Computed values

* gas-phase reaction MoCl5 + Si(OH)2(OSiH3)2 → Mo(OSi(OH)(OSiH3)2)Cl4 + HCl, second reactant: a molecular model of a geminal silanol; surface modeled: silica: transition-state theory with Eckart tunneling on PBE0-D3(BJ)//ωB97X-D3(BJ) (remark: not checked against measurements) decadic logarithm of the reaction rate constant in cm³ per molecule per second at 100 °C in the high-pressure limit -16.1, decadic logarithm of the reaction rate constant in cm³ per molecule per second at 200 °C in the high-pressure limit -16.3, decadic logarithm of the reaction rate constant in cm³ per molecule per second at 300 °C in the high-pressure limit -16.4, decadic logarithm of the reaction rate constant in cm³ per molecule per second at 400 °C in the high-pressure limit -16.5
* gas-phase ligand-exchange reaction MoCl4 + SiH3N(CH3)2 → Mo(N(CH3)2)Cl3 + SiH3Cl: transition-state theory with Eckart tunneling on ωB97M-V//ωB97X-D3(BJ) (remark: not checked against measurements; overstated, as the saddle lies below the reactants) decadic logarithm of the reaction rate constant in cm³ per molecule per second at 100 °C in the high-pressure limit -14.8, decadic logarithm of the reaction rate constant in cm³ per molecule per second at 200 °C in the high-pressure limit -15.0, decadic logarithm of the reaction rate constant in cm³ per molecule per second at 300 °C in the high-pressure limit -15.1, decadic logarithm of the reaction rate constant in cm³ per molecule per second at 400 °C in the high-pressure limit -15.1
* gas-phase protolysis Mo(N(CH3)2)4 + CH3OH → Mo(N(CH3)2)3(CH3O) + HN(CH3)2: transition-state theory with Eckart tunneling on PBE0-D3(BJ)//ωB97X-D3(BJ) (remark: the same calculation in ωB97M-V missed its lab check on rates) decadic logarithm of the reaction rate constant in cm³ per molecule per second at 100 °C in the high-pressure limit -16.6, decadic logarithm of the reaction rate constant in cm³ per molecule per second at 200 °C in the high-pressure limit -16.2, decadic logarithm of the reaction rate constant in cm³ per molecule per second at 300 °C in the high-pressure limit -15.8, decadic logarithm of the reaction rate constant in cm³ per molecule per second at 400 °C in the high-pressure limit -15.5
* gas-phase ligand exchange Ru(EtCp)(dmpd) + Al(CH3)3 → Ru(dmpd)(CH3) + Al(EtCp)(CH3)2, dmpd: 2,4-dimethylpentadienyl: transition-state theory with Eckart tunneling on ωB97M-V//ωB97X-D3(BJ) (remark: not checked against measurements; in ωB97M-V at 300 °C it's limited by the products' separation, so only an upper bound) decadic logarithm of the reaction rate constant in cm³ per molecule per second at 100 °C in the high-pressure limit -42.7, decadic logarithm of the reaction rate constant in cm³ per molecule per second at 200 °C in the high-pressure limit -35.3, decadic logarithm of the reaction rate constant in cm³ per molecule per second at 300 °C in the high-pressure limit -30.5, decadic logarithm of the reaction rate constant in cm³ per molecule per second at 400 °C in the high-pressure limit -27.1